pristine (100) surface of TiN, reaction RuO4 → RuO3* + O* at a full inhibitor layer of octylphosphonic acid (bound by OctPO3H2 → PC8H18O3* + ½ H2; 5.0 per nm²), 1.78 nm² supercell; r2SCAN+rVV10 (remark: its electronic state is in doubt; other bonds change too); reacting Ru-O distance at the transition state: 2.44 Å; reacting O-Ti distance at the transition state: 1.87 Å
a-SiO2 with an OH site density of 4.1 sites/nm², reaction O-H* + Hf(NMe2)4 → O-Hf(NMe2)3* + HNMe2 (Hf(NMe2)4 = tetrakis(dimethylamido)hafnium) at a full inhibitor layer of (dimethylamino)dimethyl(octyl)silane (bound by SiMe2(nOct)(NMe2) + H* → SiC10H23* + C2H7N; 2.8 per nm²), less one molecule per cell,, cell footprint 1.45 nm², gas pressure set to 10 Pa; transition-state theory on rev-vdW-DF2//r2SCAN+rVV10 (remark: not checked against measurements; one patch of a glass that a learned potential made; the reference layer relaxed to a lower form; the slab has a lower form; with estimated vibrations); Arrhenius activation energy of the reaction from the adsorbed state (250 °C): 0.73 eV; log10 of the rate constant of the reaction from the adsorbed state in s⁻¹ (250 °C): 1.8; log10 of the reverse rate constant in s⁻¹ (250 °C): 3.4; log10 of the reaction probability per collision (250 °C): -11.1
amorphous HfO2 with 6.7 OH per nm², HfCl4 adsorbed on a full inhibitor layer of butyl(dimethylamino)dimethylsilane (bound by SiMe2(nBu)(NMe2) + H* → SiC6H15* + C2H7N; 2.5 per nm²), 1.19 nm² cell; HSE06-D3(BJ)//r2SCAN+rVV10 (remark: not checked against measurements; one patch of a glass that a learned potential made); molecular adsorption energy (negative if bound): -0.63 eV
bare W(110), NH3 adsorbed on a full inhibitor layer of aniline (bound by aniline → C6H6N* + ½ H2; 2.7 per nm²), 1.48 nm² cell, gas at 10 Pa; transition-state theory on optB88-vdW//r2SCAN+rVV10 (remark: r2SCAN+rVV10 missed its lab check on layers' densities and losses; includes a rearrangement of the surface); log10 of the equilibrium fractional coverage by the intact molecule, ignoring reactions (250 °C): -10.3